dielectric-dependent r2SCAN hybrid on r2SCAN geometries gives Ti_Si at the 90° Shockley partial in Si (Fd-3m) (Burgers vector 1/6⟨112⟩, line along ⟨110⟩, glide plane (111), core structure: glide set, with the double-period reconstruction, one defect per 15.4 Å of line) (remark: the same calculation in r2SCAN missed its lab check) a defect–dislocation interaction energy at defect charge q = 0, with attraction counted as positive of 0.98 eV.